Simulation summary

V_O3 (threefold site) adjacent to Sr in HfO2 with Δμ(O) = −4.5 eV
functional: VASP (PBEsol, Makov-Payne)
trap depth of the first electron: 0.977 eV
effective correlation energy U_eff: 0.812 eV
binding energy: 1.79 eV